Calculated properties

Task: estimate the RPBE//r2SCAN+rVV10 result for the reaction MoO2Cl2 → MoO2Cl* + Cl* (dissociative adsorption) on β-Ga2O3(010) without adsorbates (cell cross-section 1.37 nm² parallel to the surface) (remark: not checked against measurements).
Answer: ΔE_ads before reaction (negative if bound) -1.24 eV, ΔE_rxn from the separated reactants to the product -1.89 eV and energy change from the separated reactants to the product, at the best site located -2.58 eV

Task: estimate the r2SCAN+rVV10 result for an O vacancy near the interface of a-Al2O3 on In2O3(001) in the bixbyite (Ia-3) structure (0.0 Å into the bixbyite In2O3 from interface 1, total charge 0, reaction: the O vacancy + H2 → 2 H on its cations) (remark: one path at one site in one model; not checked against measurements).
Answer: barrier for the forward reaction 0.84 eV, reverse barrier 0.95 eV and reaction energy (negative = exothermic) -0.11 eV

Task: estimate the r2SCAN + T-matrix and Boltzmann transport result for vanadium on the In site in cubic In2O3 (1 × 10²⁰ cm⁻³ defects in the +2 charge state on C2 indium sites, excluding phonon scattering by free carriers) (remark: this method missed its lab check on dopants that give free carriers; the defect's scattering is probably a little low).
Answer: κ_L (300 K, boundary MFP 20 nm) 3.29 W/m-K, κ_L (300 K, boundary MFP 100 nm) 5.30 W/m-K and κ_L (300 K, boundary MFP 1000 nm) 8.89 W/m-K

Task: estimate the B2GP-PLYP-D3(BJ)//ωB97X-D3(BJ) result for the gas-phase dissociative electron attachment e⁻ + Ti(MeCp)Cl3 → Ti(MeCp)Cl2⁻ + Cl (remark: not checked against measurements).
Answer: thermodynamic threshold energy at 0 K 2.62 eV